Task: estimate the hybrid DFT (HSE06) result for Mo in an interstitial position ($\mathrm{Mo_{i}}$) in alpha-gallium mononitride (charge +2, spin 1, about Cs symmetry, nucleus: Ga with 3 N at 1.81 to 2.07 Å, 1 Mo at 2.31 Å and 1 Ga at 2.73 Å, 2.31 Å from the atom with the most spin).
Answer: nuclear quadrupole coupling constant (NQCC) of gallium-69 -84.8 MHz, asymmetry parameter η 0.35, spin density integrated over the atom's Voronoi cell -0.003 electrons, s-orbital spin population in the atom's PAW sphere -0.011 electrons, integrated p spin density inside the atomic PAW sphere -0.008 electrons and d-projected spin magnetization within the atom's PAW sphere 0.005 electrons